DFT (PBEsol) gives Co_Rh at the Σ5 (310)[001] STGB of CsCl-type RhAl (solute coverage of one atom per 0.84 nm²) (remark: not checked against measurements) an energy of the solute at its most stable segregation site minus that on a substitutional site in bulk RhAl of -0.08 eV.